In31Bi29O in #8; r2SCAN+rVV10; formation enthalpy: -0.1 eV per atom
VMnSi4 in #181; r2SCAN; bulk elastic modulus: 206 GPa
PdAlF5 (001) in #15; the study of adsorption in HSE06+D4 (starting from r2SCAN's structures); E_ads of CO (HSE06+D4): -1.00 eV
NiAs-type magnesium selenide; r2SCAN+rVV10; volume per atom: 20 Å^3/atom